Mg2HfIn intermetallic (space group C2/m) by HSE => density of states within about 0.4 eV of the Fermi energy 0.350 states/eV per atom
AgTi intermetallic (space group P-6m2) by r²SCAN => density of states within about 0.2 eV of the Fermi energy 0.674 states/eV per atom, Drude ħω_p (rms average over x, y and z) 2.873 eV, basal-plane Drude plasma energy ħω_p 3.278 eV, Drude plasma frequency for light polarized along c 1.809 eV, ⟨ρλ⟩ (orientational average) 20.59 10⁻¹⁶ Ω m², bulk resistivity × MFP, basal plane 16.25 10⁻¹⁶ Ω m²